Computed values

When monoclinic In₂CdI₂Br₂ (space group #12) is calculated with HSE06, the theoretical direct band gap is 2.38 eV, the theoretical Eg (with SOC) is 2.22 eV and the theoretical minimum direct band gap with spin-orbit coupling is 2.37 eV.
We ran HSE06 on rhombohedral HfPdF₆ (space group #148) and found that its theoretical direct band gap is 4.46 eV.
When monoclinic SnAcCsS₃ (space group #11) is calculated with HSE06, the theoretical direct band gap is 1.81 eV, the theoretical Eg (with SOC) is 1.64 eV and the theoretical minimum direct band gap with spin-orbit coupling is 1.79 eV.
When monoclinic HfCaK₂Se₄ (space group #10) is calculated with HSE06, the theoretical direct band gap is 1.70 eV, the theoretical Eg (with SOC) is 1.63 eV and the theoretical minimum direct band gap with spin-orbit coupling is 1.63 eV.
We ran HSE06 on tetragonal CuBa₂O₂I₂ (space group #139) and found that its theoretical direct band gap is 1.95 eV.
We ran HSE06 on rhombohedral BiSrBaAt (space group #160) and found that its theoretical direct band gap is 1.40 eV, its theoretical Eg (with SOC) is 0.85 eV and its theoretical minimum direct band gap with spin-orbit coupling is 0.85 eV.
When olivine MgLiAsO₄ is calculated with HSE06, the theoretical direct band gap is 5.79 eV and the theoretical Eg (with SOC) is 5.79 eV.
We ran r²SCAN on rhombohedral ScBiSr₂O₆ (space group #148) and found that its theoretical direct band gap is 2.71 eV and its theoretical Eg (with SOC) is 2.75 eV.
We ran HSE06 on monoclinic MgBiO₂F (space group #11) and found that its theoretical direct band gap is 4.97 eV, its theoretical Eg (with SOC) is 4.61 eV and its theoretical minimum direct band gap with spin-orbit coupling is 4.70 eV.
We ran HSE06 on KRhRuCl6 (space group P312) and found that its theoretical direct band gap is 2.10 eV and its theoretical Eg (with SOC) is 1.96 eV.
We ran HSE06 on monoclinic NpH₂Br₈ (space group #12) and found that its theoretical direct band gap is 1.78 eV.
We ran r2SCAN+rVV10 on monoclinic MnSbSe₂I (space group #12) and found that its theoretical direct band gap is 1.25 eV and its theoretical Eg (with SOC) is 1.13 eV.